compound; space group; system; theory; remark; electron affinity (EA) [eV]; experimental value
ordered GeS₀.₂Se₀.₂Te₀.₆ (010) surface; Cm; 6.2 Å film; DFT (LDA); -; 4.42; -
Hf₃S₅Se; R3; sheet, 2 layers; DFT-PBEsol; -; 5.18; -
rutile-type ZrO₂ (001) surface; -; 6.5 Å film; DFT-PBEsol; -; 2.55; ZrO2 (phase not stated): electron affinity = 2.07 eV
SnSi2; I-4m2; (100) surface, 4.1 Å film, hydrogen-capped; SCAN; -; 3.47; -
Sn₂MgO₅ (001) surface; Cmcm; 15.3 Å film; DFT-PBEsol; -; 5.50; -
ordered Si₀.₅Ge₀.₅ (0001) surface; R3̄m; 12.8 Å film, hydrogen-capped; HSE06@PBE; -; 3.31; -
GaGeTe; -; neutral Ge-on-Te antisite in a sheet, 24-atom cell; MS2; doubtful; 4.58; -
Cu₃AgO₂ (0001) surface; R3̄m; 6.1 Å film; DFT-PBE; -; 4.44; -
MoTe₂; -; sheet; DFT-HSE06; -; 3.50; -
BN; P6̄m2; sheet, 4 layers; rVV10; doubtful; 1.61; BN (cubic, F-43m): electron affinity = -0.3 eV
BiSbTe₃; C2/m; sheet, 2 layers; PBE0@PBE; -; 3.97; -
Ga2SeS; P3m1; sheet, 2 layers; DFT-r2SCAN; -; 3.67; -
hexagonal Rb₃Sb (0001) surface; -; 22.3 Å film; revPBE+D3(BJ); -; 1.65; Rb3Sb (cubic): electron affinity = 1.2 eV (p-type)
BiSb; R3m; (11-20) surface, 11.1 Å film; DFT-PBE; -; 4.24; -
ordered CuIn₀.₅Al₀.₅O₂ (101̄0) surface; P3̄m1; 10.6 Å film; DFT-r2SCAN; -; 4.19; -
ordered In₀.₂₅Ga₀.₂₅Al₀.₅N (010) surface; Cm; 6.5 Å film; DFT-PBE; -; 4.04; -
ordered In₀.₅Al₀.₅P (112̄0) surface; R3m; 6.0 Å film; DFT-PBE; -; 4.67; -
SnO₂; -; (100) film, about 7 Å thick, with S for the outermost O; r²SCAN+rVV10; -; 5.81; -
ordered Mg₀.₅Zn₀.₅O; -; (010) film, about 11 Å thick ({10-10} on the underlying hexagonal axes), with Cd for the outermost Mg; DFT-PBEsol; -; 4.50; -
GaIn₂Al₃Se₆; -; sheet; DFT-PBEsol; doubtful; 3.75; -
Sb₂SeTe₂; R3m; sheet, 2 layers; HSE06@PBE; doubtful; 3.89; -
MoSeTe; P3m1; sheet, 2 layers; SCAN; doubtful; 4.91; -
BiSbSeTe2; -; sheet; DFT-r2SCAN; doubtful; 4.75; -
GeSe₂ (110) surface; I4̄2d; 10.7 Å film; DFT (LDA); -; 4.76; -